According to HSE06, Cs3K2AgSb2 in R-3m has a lattice constant a of 6.300 Å, a lattice constant c of 29.73 Å, a density of 4.037 g/cm³, a mean distance to the nearest neighbour of 3.364 Å, a shortest distance from Cs to its first shell of neighbours of 3.758 Å and a longest distance from Cs to its first shell of neighbours of 4.466 Å.